First-principles data

RPBE predicts that LiPt in P-6m2, No. 187 (remark: doubtful: it includes the strain energy of another functional's geometry) has a formation enthalpy of -0.6 eV per atom. GGA-PBE gives IrSi2Ta in Pmn2_1, No. 31 a formation enthalpy of -0.4 eV per atom. DFT-LDA predicts that GeMoSi5W2 in C2, No. 5 has a formation enthalpy of -0.4 eV per atom. GGA-PBEsol gives Mo3RbTe3 in P6_3/m, No. 176 a formation enthalpy of -0.5 eV per atom. PET-OMat-S+D3(BJ) (machine-learned potential) predicts that antimony sulfobromide (SbSBr) in Pnma, No. 62 has a formation enthalpy of -0.7 eV per atom. DFT-LDA predicts that ordered Mg0.5Zn0.5Rh2O4 in F-43m, No. 216 has a formation enthalpy of -1.4 eV per atom. Measurements on NaVO3 (C2/c) find a formation enthalpy of -1151 kJ/mol, or -2.3868 eV/atom (298 K). GGA-PBE predicts that alpha-sodium metavanadate in C2/c, No. 15 has a formation enthalpy of -2.3 eV per atom. MACE-MPA-0 (machine-learned potential) gives AlCInTe in R3m, No. 160 (remark: doubtful: it relaxed to a cell whose proportions differ from the given one's by over 8%) a formation enthalpy of 0.2 eV per atom. PET-OMat-S+D3(BJ) (machine-learned potential) gives AlInSe3 in R32, No. 155 a formation enthalpy of -0.6 eV per atom. GGA-PBEsol gives ZnCdV2O7 in C2 a formation enthalpy of -2.0 eV per atom. SevenNet-0 (machine-learned potential) predicts that a two-dimensional structure of Al4NP3 has a formation enthalpy of -0.3 eV per atom. r2SCAN+rVV10 predicts that a sheet of CuSn3O4 in Pmm2 (1 layer) has a formation enthalpy of -1.1 eV per atom. GGA-PBE predicts that TaTe4 in P4/mcc has a formation enthalpy of -0.2 eV per atom. GGA-PBE gives PdSe in P63/mmc (remark: doubtful: it includes the strain energy of another functional's geometry) a formation enthalpy of -0.2 eV per atom. SevenNet-0 (machine-learned potential) gives Ge2O6Ti in C2, No. 5 a formation enthalpy of -2.1 eV per atom. PBE+D3(BJ) predicts that a two-dimensional structure of ordered WS0.5Se1.5 in C2/m, No. 12 (layer number N = 1) has a formation enthalpy of -0.5 eV per atom. DFT-LDA predicts that ordered In0.25Al0.75P in P3m1, No. 156 (remark: doubtful: it includes the strain energy of another functional's geometry) has a formation enthalpy of -0.5 eV per atom. DFT-LDA predicts that Cu3SSe3Ta in R3m, No. 160 (remark: doubtful: it includes the strain energy of another functional's geometry) has a formation enthalpy of -0.5 eV per atom. PET-OMAD-S (machine-learned potential) gives ordered Ga0.2Al0.8P0.2As0.8 in R3m, No. 160 a formation enthalpy of -0.4 eV per atom. GGA-PBEsol gives half-Heusler NiMnSb in F-43m a formation enthalpy of -0.2 eV per atom. PET-MAD-S 1.6 (machine-learned potential) predicts that Al3BN4 in P-6m2, No. 187 (remark: doubtful: it includes the strain energy of another functional's geometry) has a formation enthalpy of -0.8 eV per atom. GGA-PBE gives Al2As4GaIn3P2 in C2, No. 5 a formation enthalpy of -0.3 eV per atom. LAK predicts that ordered SnPbS0.5SeTe0.5 in Pmmm, No. 47 has a formation enthalpy of -0.5 eV per atom. PET-OMat-S (machine-learned potential) predicts that Al5As3GaPSb2 in Pm, No. 6 has a formation enthalpy of -0.3 eV per atom.